## monoclinic HfO2, defect pair of the hydrogen interstitial and the nitrogen interstitial, net spin 1 μB at charge +1 and 0 μB at charge 0, in a metastable form at charge 0
HISS results
remark: one charge is never the lowest (negative U); such values missed their lab check
emission FWHM at 0 K for electron capture in charge state +1: 0.62 eV